[r2SCAN with semicore states] amorphous InGaZnO4 quenched at 3 K/ps, O atom (bonded to 1 In and 2 Ga at 1.82 to 2.22 Å), quenched, defect-free, sample ID 8 (remark: such values missed their lab check; a learned potential made the glass): ¹⁷O NMR quadrupolar coupling parameter C_Q = 5.00 MHz